First-principles data

## MgAl2O4 spinel [Fd-3m, No. 227], +2% uniaxial strain along [110]
PBEsol results
frequency of the lowest Γ-point optical mode (negative values denote imaginary frequencies): 248.0 cm-1
⟨ε∞⟩: 3.126
directionally averaged long-wavelength refractive index: 1.768
expt.: unstrained MgAl2O4 (Fd-3m): electronic permittivity = 2.95 (square of refractive index, labelled sodium D line); unstrained MgAl2O4 (spinel, Fd-3m): refractive index = 1.719 (ceramic, at 546 nm)

## Cu2 Ni1 Ta1 [P4/mmm, No. 123]
HSE06 results
average volume per atom: 13.0 Å3/atom

## Ca1 O4 Ru1 [I41/a, No. 88], -1% biaxial strain in the (001) plane
r2SCAN+rVV10 results
magnetic moment per atom: 0.00 μB/atom

## In1 Sb1 Se2 [Cm, No. 8]
r2SCAN results
D_calc: 5.632 g/cc
mean NN distance: 2.898 Å
cell length a: 7.090 Å
lattice parameter b: 4.093 Å
unit-cell parameter c: 8.360 Å
β angle of the conventional unit cell: 106.4 degrees

## Ga1 Rh2 Ti1 [I4/mmm, No. 139]
HSE06 results
density of states N(E) averaged over approximately EF ± 0.2 eV: 0.222 states/eV per atom
Fermi velocity averaged over the Fermi surface: 7.559 10⁵ m/s
VRH shear modulus G: 104.8 GPa
Hill-averaged Young's modulus: 271.9 GPa
C11: 328.2 GPa
C12: 164.5 GPa

## C1 N1 Rb1 [Pmmn, No. 59]
r2SCAN results
average volume per atom: 26.3 Å3/atom

## Mn1 Nb2 V1 [Fm-3m, No. 225]
r2SCAN results
average volume per atom: 14.8 Å3/atom

## SrCuO2 [Cmcm], -1% biaxial strain in the (010) plane
WC results
average volume per atom: 13.9 Å3/atom

## Mg2 Te5 Zn3 [I-4m2, No. 119], +1.5% uniaxial strain along [110], other dimensions held
PBEsol results
frequency of the lowest Γ-point optical mode (negative values denote imaginary frequencies): 32.17 cm-1
⟨ε∞⟩: 7.539
directionally averaged long-wavelength refractive index: 2.746

## Ag1 B1 Pt2 [R3m, No. 160]
LDA results
density of states N(E) averaged over approximately EF ± 0.2 eV: 0.247 states/eV per atom
Fermi velocity averaged over the Fermi surface: 6.738 10⁵ m/s

## As1 B4 In3 P6 [R3m, No. 160]
PBEsol results
density of states N(E) averaged over approximately EF ± 0.4 eV: 0.192 states/eV per atom

## Ag1 Ba1 P1 [P-6m2, No. 187]
rSCAN results
calculated direct gap Eg,dir: 0.866 eV

## CsPbInCl6 [P312]
r2SCAN results
cell length a: 7.170 Å
unit-cell parameter c: 7.535 Å
D_calc: 3.304 g/cc
mean NN distance: 2.687 Å

## Br2 F4 Rb2 Te1 [I4/mmm, No. 139]
LDA results
formation energy: -2.14 eV atom⁻¹

## Ba1 Cs2 Sn2 Te4 [C2/m, No. 12]
PBEsol results
remark: doubtful
static relative permittivity: 15.3

## Cd2 Cs1 Cu2 K1 S4 [Cmm2, No. 35]
PET-OMAD-S (machine-learned potential) results
average volume per atom: 24.9 Å3/atom